DFT results

triclinic AsCaP<sub>2</sub> (space group P-1) by r2SCAN meta-GGA → density 3.44 g/cm³, energy above competing phases 39 meV/atom, cohesive energy 3.62 eV/atom, states at Fermi level 0.02 per eV per atom
tetragonal F<sub>4</sub>K<sub>2</sub>Sr (space group I-42d) by r2SCAN meta-GGA → density 3.57 g/cm³, energy above competing phases 35 meV/atom, cohesive energy 4.46 eV/atom
tetragonal Cu<sub>2</sub>MoSe<sub>4</sub> (space group I-42m) by r2SCAN meta-GGA → density 5.23 g/cm³, energy above competing phases 10 meV/atom, cohesive energy 3.79 eV/atom
MgZr2Ag (space group P4mm) by r2SCAN meta-GGA → density 6.15 g/cm³, energy above competing phases 8 meV/atom, cohesive energy 4.09 eV/atom, states at Fermi level 0.54 per eV per atom
triclinic antimony thiophosphate (SbPS<sub>4</sub>) (space group P-1) by r²SCAN+rVV10 → density 3.03 g/cm³, energy above competing phases -63 meV/atom, cohesive energy 3.43 eV/atom
rhombohedral BaCuRh<sub>2</sub> (space group R3m) by r2SCAN meta-GGA → density 7.49 g/cm³, energy above competing phases -21 meV/atom, cohesive energy 4.35 eV/atom, states at Fermi level 0.83 per eV per atom
monoclinic SbSe<sub>2</sub> (space group C2/m) by r2SCAN meta-GGA → density 5.35 g/cm³, energy above competing phases 0 meV/atom, cohesive energy 2.77 eV/atom
rhombohedral NiSr<sub>2</sub>Zn (space group R3m) by r²SCAN+rVV10 → density 4.04 g/cm³, energy above competing phases 7 meV/atom, cohesive energy 2.75 eV/atom, states at Fermi level 0.62 per eV per atom
RbLi2FeO3 (space group Cmcm) by r²SCAN+U → density 3.81 g/cm³, energy above competing phases 111 meV/atom
monoclinic Ca<sub>2</sub>O<sub>8</sub>Ti<sub>3</sub> (space group C2/m) by r2SCAN meta-GGA → density 3.66 g/cm³, energy above competing phases 9 meV/atom, cohesive energy 6.56 eV/atom
InGaAsP (space group Cc) by r²SCAN+rVV10 → density 5.06 g/cm³, energy above competing phases 33 meV/atom, cohesive energy 3.48 eV/atom
monoclinic Ga<sub>2</sub>Mn<sub>3</sub>O<sub>8</sub> (space group C2/m) by r2SCAN meta-GGA → density 5.22 g/cm³, energy above competing phases 80 meV/atom, cohesive energy 4.92 eV/atom
monoclinic As<sub>3</sub>CuGe<sub>2</sub> (space group Cc) by r2SCAN meta-GGA → density 5.46 g/cm³, energy above competing phases -12 meV/atom, cohesive energy 3.44 eV/atom
monoclinic Se<sub>6</sub>Sn<sub>4</sub>Zr (space group C2/m), without spin polarization by r²SCAN+rVV10 → density 5.29 g/cm³, cohesive energy 3.96 eV/atom
La3CoCu (space group P-1) by r2SCAN meta-GGA → density 6.58 g/cm³, energy above competing phases 65 meV/atom, cohesive energy 4.12 eV/atom, states at Fermi level 0.89 per eV per atom
chromium gallium carbide MAX phase (space group P6<sub>3</sub>/mmc) by DFT (PBEsol) → density 7.17 g/cm³, energy above competing phases -17 meV/atom, states at Fermi level 0.74 per eV per atom [experimental value: density = 6.81 g/cm³ (theoretical density from lattice parameters)]